Computed values

HSE run on Y2O2(SO4) [C2/c], (310) slab, O termination above 4 O, from the bulk band edges finished: ionization potential = 8.10 eV
r2SCAN with HSE06 band edges run on skutterudite IrP3 [Im-3], Si on P's site, in the growth that favours it most finished: formation energy with Fermi level at valence band top (charge 0) = -0.03 eV, formation energy with Fermi level at valence band top (charge -1) = -0.02 eV